Simulation summary

Ba2Si5N8 [Pmn21, No. 31] was studied in an optimally tuned hybrid (PBE-based), where its tuned fraction of short-range exact exchange equals 24.1 % and its WF spread Ω for the orbital used to tune the hybrid equals 2.05 Å².

Within an optimally tuned hybrid (PBE-based), BaCuScSe3 [Cmcm, No. 63] is found to have a tuned fraction of short-range exact exchange of 33.9 % and a WF spread Ω for the orbital used to tune the hybrid of 2.69 Å².

Within an optimally tuned hybrid (PBE-based), ordered AgTe0.5S1.5 [Cc, No. 9] is found to have a tuned fraction of short-range exact exchange of 23.6 % and a WF spread Ω for the orbital used to tune the hybrid of 2.32 Å².

Within an optimally tuned hybrid (PBE-based), monoclinic Cu2GeS3 is found to have a tuned fraction of short-range exact exchange of 23.7 % and a WF spread Ω for the orbital used to tune the hybrid of 3.31 Å².

Within an optimally tuned hybrid (PBE-based), half-Heusler NbRuSb [F-43m] is found to have a tuned fraction of short-range exact exchange of 4.0 % and a WF spread Ω for the orbital used to tune the hybrid of 3.12 Å².

ZnAlAsSe [Pmm2, No. 25] was studied in an optimally tuned hybrid (PBE-based), where its tuned fraction of short-range exact exchange equals 31.6 % and its WF spread Ω for the orbital used to tune the hybrid equals 3.37 Å².

Within an optimally tuned hybrid (PBE-based), pyrochlore Cd2Nb2O7 is found to have a tuned fraction of short-range exact exchange of 22.3 % and a WF spread Ω for the orbital used to tune the hybrid of 1.22 Å².

Within an optimally tuned hybrid (PBE-based), Bi2TeS2 [R3m, No. 160] is found to have a tuned fraction of short-range exact exchange of 20.7 % and a WF spread Ω for the orbital used to tune the hybrid of 5.02 Å².

Within an optimally tuned hybrid (PBE-based), ZnTe [F-43m, No. 216] is found to have a tuned fraction of short-range exact exchange of 31.1 % and a WF spread Ω for the orbital used to tune the hybrid of 3.74 Å².

InAlTe3 [Cc] was studied in an optimally tuned hybrid (PBE-based), where its tuned fraction of short-range exact exchange equals 33.5 % and its WF spread Ω for the orbital used to tune the hybrid equals 3.07 Å².

Within an optimally tuned hybrid (PBE-based), CuPN2 [I-42d] is found to have a tuned fraction of short-range exact exchange of 28.0 % and a WF spread Ω for the orbital used to tune the hybrid of 1.95 Å².

Within an optimally tuned hybrid (PBE-based), CuAl3As2Se2 [P-4m2, No. 115] is found to have a tuned fraction of short-range exact exchange of 28.0 % and a WF spread Ω for the orbital used to tune the hybrid of 0.65 Å².

LiInO2 [I41/amd, No. 141] was studied in an optimally tuned hybrid (PBE-based), where its tuned fraction of short-range exact exchange equals 25.3 % and its WF spread Ω for the orbital used to tune the hybrid equals 1.03 Å².

Cu3TaTe2S2 [Cmm2] was studied in an optimally tuned hybrid (PBE-based), where its tuned fraction of short-range exact exchange equals 26.2 % and its WF spread Ω for the orbital used to tune the hybrid equals 3.32 Å².

ordered Hg0.25Cd0.75Se [P-43m, No. 215] was studied in an optimally tuned hybrid (PBE-based), where its tuned fraction of short-range exact exchange equals 31.5 % and its WF spread Ω for the orbital used to tune the hybrid equals 3.15 Å².

Within an optimally tuned hybrid (PBE-based), Bi4Ta2O11 [P-1] is found to have a tuned fraction of short-range exact exchange of 22.0 % and a WF spread Ω for the orbital used to tune the hybrid of 1.15 Å².

Within an optimally tuned hybrid (PBE-based), Sr2Ge3O8 [C2/m] is found to have a tuned fraction of short-range exact exchange of 27.7 % and a WF spread Ω for the orbital used to tune the hybrid of 0.96 Å².

Within an optimally tuned hybrid (PBE-based), ordered Hg0.25Zn0.75Te [I-42m, No. 121] is found to have a tuned fraction of short-range exact exchange of 31.1 % and a WF spread Ω for the orbital used to tune the hybrid of 4.17 Å².